molybdenum at the Σ5 (310)[001] symmetric tilt grain boundary in fcc rhodium, one solute per 0.91 nm² of GB, occupying the Rh site that is most compressed by r²SCAN (remark: this method missed its lab check) => segregation energy from a substitutional site in bulk Rh (negative if bound) -0.21 eV
Mo at the coincidence interface of Rh(111) with β-Si3N4(0001), substituting for Rh 0.8 Å from the interface plane, one solute atom per 1.56 nm², matched at 25:3 surface cells, rotated by 30°, Si3N4 strained by 2% and 2% by r²SCAN (remark: not checked against measurements; an idealized interface, with no sites tried inside the Si3N4) => segregation energy from a substitutional site in bulk Rh (negative if bound) -0.07 eV